First-principles data

Compound; Space group; Case; Method; Remark; Harmonic mean of the directional hole effective masses [mₑ]
ZnHfO3; No. 161; +3% [11-20]/[0001] shear strain; optB88-vdW; doubtful; 2.540